{"formula": "beta-gallia", "sg": "C2/m", "case": "carbon-beryllium pair (C_O–Be_Ga), +1 charge state, on the oxygen site coordinated by 3 Ga at 1.84 to 1.94 Å and the gallium site coordinated by 4 O at 1.84 to 1.87 Å", "xc": "r2SCAN meta-GGA", "remark": "such values missed their lab check", "initial-state O 1s core-level binding energy shift relative to the pristine crystal for an atom 3.6 Å from the defect center [eV]": 0.22, "O 1s binding energy shift from the defect-free crystal in the initial-state approximation, for one atom 3.7 Å from the defect centre (lower value of 2 site types at this distance) [eV]": 0.50, "O 1s BE(defective) − BE(pristine), initial state only, single atom, higher-valued of 2 kinds of site at 3.7 Å from the defect centre [eV]": 0.57, "initial-state O 1s core-level binding energy shift relative to the pristine crystal for an atom 3.8 Å from the defect center [eV]": 0.53, "initial-state O 1s core-level binding energy shift relative to the pristine crystal for an atom 4.5 Å from the defect center [eV]": 0.53}
{"formula": "hydroxylated α-cristobalite SiO2(101) (single silanols, 4.9 OH/nm²)", "case": "reaction O-SiMe(OMe)2* + H2O → O-SiMe(OH)(OMe)* + MeOH (co-reactant's ligand exchange; following O-H* + SiMe(OMe)3 → O-SiMe(OMe)2* + MeOH; the grafted Si is bonded to one O of the surface), A_cell = 1.63 nm²", "xc": "transition-state theory on HSE06-D3(BJ)//r2SCAN+rVV10", "remark": "r2SCAN+rVV10 missed its lab check on barriers; a higher saddle may lie on the way", "log_10 k(300 °C) for barrier crossing by the adsorbed reactant (k in s⁻¹)": 0.3, "log_10 k(400 °C) for barrier crossing by the adsorbed reactant (k in s⁻¹)": 1.9}
{"formula": "the gas-phase dissociation Cu(NH3)⁻ (in loosely held pieces) → Cu⁻ + NH3", "xc": "ωB97M-V//ωB97X-D3(BJ)", "remark": "not checked against measurements", "energy of dissociation at 0 K [eV]": 0.23}
{"formula": "B/La co-doped zinc-blende AlN (4.17% B and 4.17% La, as fractions of cation sites)", "case": "0 GPa, Al44B2La2N48 quasirandom supercell, single configuration", "xc": "HSE06 on r2SCAN+rVV10 geometries", "remark": "not checked against measurements", "E − Ewz [meV per formula unit]": 56.4}
{"formula": "adsorbate-free RuAl(110)", "case": "ordered monolayer of the thiol C11H25NS (R-SH → RS* + ½ H2, R = 11-aminoundecyl), packing density 5.32 molecules/nm², 2 per supercell", "xc": "rev-vdW-DF2", "remark": "this kind of calculation missed its lab check; r2SCAN+rVV10's magnetism here may be an artefact; such tilts were far too large", "average chain tilt angle with respect to the surface normal [degrees]": 28}
{"formula": "amorphous mixed oxide of indium, gallium and zinc in the atomic proportions 1:2:1", "case": "O atom (bonded to 2 Ga and 1 Zn; 2.68 Å from the defect) at an O vacancy (charge 0; the missing O was bonded to 1 In and 2 Ga; nearest metals Ga at 1.6 Å, Ga at 1.6 Å, In at 2.9 Å, Ga at 3.1 Å and Zn at 3.1 Å)", "xc": "LAK on r2SCAN geometries", "remark": "such values missed their lab check; a learned potential made the glass", "electric quadrupole coupling constant C_Q of the O-17 nucleus [MHz]": 3.60}
{"formula": "InF3(01-12)", "case": "ligand transfer F* + SiCl2(CH3)2 → Cl* + SiFCl(CH3)2, which hands Cl to a top In atom (originally bonded to 6 F), 1.17 nm² slab cell", "xc": "ωB97M-V//r2SCAN+rVV10", "remark": "not checked against measurements", "most strongly bound state energy found, relative to the isolated reactants [eV]": -1.43, "energy change from the most tightly bound state found to the separated products [eV]": 0.64}
{"formula": "clean (001)-oriented C54 TiSi2 surface", "case": "Cl atom (bonded to Ti of the surface; one of 3 alike) of reacted InCl3 (split into In (on Si) and 3 × Cl (on Ti)), θ = 0.64 nm⁻²", "xc": "PBEsol ΔSCF on r2SCAN+rVV10 geometries", "remark": "its lab check passed, but had no case like this; the thin slab distorts; the surface is metastable, as it has a lower form; other products may be lower", "Cl 2p3/2 binding energy (referenced to the Fermi level, calibrated to one measured line) [eV]": 198.41}
{"formula": "HfO2", "sg": "Pca21", "case": "F on O's site next to N on O's site, charge -1, spin 1/2, on the O site with 3 Hf at a mean 2.10 Å and the O site with 4 Hf at a mean 2.18 Å, about C1 symmetry, nucleus: Hf with 6 O at 2.07 to 2.42 Å and 1 F at 2.15 Å, with the most spin", "xc": "PBEsol on HSE06 geometries", "remark": "hardly checked against measurements for such a metal; this charge is never the stable one; the electron may be partly the host's own; the orbital term is left out, and may be large; the isotropic part lacks core polarization", "isotropic component of the ¹⁷⁷Hf hyperfine tensor [MHz]": 3.88, "dipolar ¹⁷⁷Hf hyperfine coupling constant T (A∥ = a_iso + 2T) [MHz]": 6.67}
{"formula": "the reaction SiH2Cl2* → SiHCl2* + H* on Si-terminated TaSi2(10-12) precovered with 9.2 Cl per nm²", "case": "1.53 nm² cell", "xc": "optB88-vdW//rev-vdW-DF2", "remark": "the same calculation in rev-vdW-DF2 missed its lab check on clean surfaces' barriers; the layer has a lower arrangement that the search missed; the barrier may be too high, as the path starts above the reactants' lowest state; the surface itself rearranges; counts from the reactant's rearranged layer; the top may be too high, as its layer is in a higher form than the reactant's; may include a further rebuilding of the surface; the layer is metastable", "transition-state energy relative to the gas-phase reactant [eV]": 2.10}
{"formula": "MoS2 monolayer", "case": "one impact of a neutral 25 eV Xe atom, incident along the normal, aimed at a point 0.1 Å from the highest Mo atom, on a line that passes 1.77 Å from S at the top and 1.80 Å from S at the top, slab at 0 K", "xc": "r2SCAN molecular dynamics", "remark": "one trajectory, not a mean", "final kinetic energy of the remaining atoms after 700 fs [eV]": 6.53, "potential energy change at the end of the simulation (700 fs) [eV]": 7.15, "E_diss (damping into the surrounding solid, end of the 700 fs run) [eV]": 5.70}
{"formula": "the aqueous conversion of [Fe(CN)2(H2O)4]⁺ (octahedral, doublet, ligand bound by 2 C) to [Fe(CN)(HCN)(OH)(H2O)3]⁺ (octahedral, sextet, ligand bound by 1 C and 1 N, protonated at C)", "case": "balanced by liquid water; ligand, in any protonation state: cyanide", "xc": "r2SCAN-D4/SMD//B3LYP-D4 with no outer waters", "remark": "not checked against measurements", "ΔG⦵ at 25 °C [kJ/mol]": -5.0}